crystal  symmetry  system  theory  remark  energy relative to the Pm ordering with 50% unlike pairs [meV/atom]
ordered MoS1.25Se0.75  Pm  Pm order with 35% unlike pairs  PBE+D3(BJ)  -  5.061
HfTaN  Pmn2_1  Pmn21 order with 50% unlike pairs  LAK  doubtful: it includes the strain energy of another functional's geometry  -18.63
Sn4S5Se3  Pm  Pm order with 54% unlike pairs  HSEsol  doubtful: it includes the strain energy of another functional's geometry  1.148
MgZnGe2O4  Cm  -  LDA  doubtful: it includes the strain energy of another functional's geometry  -35.09